4H-SiC, vanadium substituting for Si neighboring a C-on-Si antisite defect, 4H polytype, charge -1, spin 1, on the quasi-cubic site of Si and the quasi-cubic site of Si, about C1 symmetry, nucleus: Si with 4 C at 1.88 to 1.92 Å, 3.03 Å from the atom with the most spin; HSE (remark: the isotropic part lacks core polarization); isotropic hyperfine constant a(²⁹Si): -15.1 MHz; anisotropic ²⁹Si hyperfine constant b (A∥ = a + 2b): -0.77 MHz
diamond cubic Si, O interstitial defect neighboring a substitutional Te impurity, charge +1, spin 1/2, about Cs symmetry, nucleus: Si with 3 Si at 2.32 to 2.35 Å and 1 Te at 2.68 Å, with the most spin, mean of 2 alike; PBEsol on HSE06 geometries (remark: probably depends on the cell's size; the isotropic part lacks core polarization); isotropic hyperfine constant a(²⁹Si): -17.9 MHz; anisotropic ²⁹Si hyperfine constant b (A∥ = a + 2b): -10.3 MHz
beta-Si3N4 in P63/m, Rh interstitial defect, charge 0, spin 1/2, about C1 symmetry, nucleus: Si with 4 N at 1.73 to 1.75 Å, 3.18 Å from the atom with the most spin; PBEsol on HSE06 geometries (remark: the isotropic part lacks core polarization); isotropic hyperfine constant a(²⁹Si): 1.94 MHz; anisotropic ²⁹Si hyperfine constant b (A∥ = a + 2b): -0.39 MHz